Crystal, Space group, Case, Functional, Remark, Average electron effective mass [m_0]
GaAlN2, P3m1, -, GLLB-SC, -, 0.24
tetragonal ZrAl2SrO6, "P4/mmm, No. 123", -, TPSS, -, 0.60
tetragonal WPb2TeO8, "I-4, No. 82", fixed Ba2WTeO8 cell, DFT-PBEsol, -, 1.34
trigonal HgPbS2, "P3m1, No. 156", -, rVV10, -, 0.18
orthorhombic MoW3S8, "Imm2, No. 44", "-3% [100] uniaxial strain, lateral dimensions fixed", PBE+D3(BJ), doubtful, 0.48
Pb2ZrHfO6, P4/mmm, -, DFT-PBE, doubtful, 0.28
orthorhombic In2Sc2YN5, "Imm2, No. 44", (001) plane strained biaxially by +1%, DFT-PBEsol, -, 0.28
trigonal ZnPbSeTe, "P3m1, No. 156", -, WC, -, 0.35
Na4LiH5, I4/mmm, -, DFT-PBE, -, 0.57
trigonal TiHf2O6, "P-3m1, No. 164", fixed Hf2ZrO6 cell, DFT-PBE, -, 2.27
Al2TaNbO8, Cm, -, DFT-PBE, -, 1.41
Al3InN4, Pm-3m, -, PBEsol+D3(BJ), -, 0.36
orthorhombic Ga2In2P3As, "Pmm2, No. 25", under uniaxial strain of -2% in the [100] direction, DFT (LDA), -, 0.05
orthorhombic TiHfZr2O8, "Immm, No. 71", "under biaxial strain of +1.6% in the (001) plane, other dimensions fixed", DFT-PBEsol, doubtful, 1.31
MgZn2O3, C2/m, +1.6% uniaxial strain along [100], DFT-PBEsol, -, 0.23
orthorhombic ZnK4P2, "C222_1, No. 20", -, DFT-PBEsol, -, 0.25
orthorhombic TiZrHf2O8, "C222, No. 21", (001) plane strained biaxially by +1.5%, rev-vdW-DF2, doubtful, 0.91
monoclinic Al5ScN6, "C2/m, No. 12", -, mBJ, doubtful, 0.62
wolframite-type nickel tungstate, -, (001) plane strained biaxially by +1.5%, DFT-PBE, -, 1.04
WMoSe3Te, -, sheet, DFT-PBEsol, -, 0.52
monoclinic Al2GaSc3N6, "Cm, No. 8", under +2.25% shear between [100] and [001], DFT-PBEsol, -, 1.05
monoclinic Cd2GeSiN4, "P2_1, No. 4", -, DFT-PBEsol, -, 0.22
monoclinic Sn5MgO6, "Cm, No. 8", under uniaxial strain of +2.4% in the [010] direction, DFT-PBE, doubtful, 0.46
hexagonal La2BeSb2S, "P-6m2, No. 187", -, DFT-PBE, doubtful: the gap is so narrow that the bands may be inverted, 0.54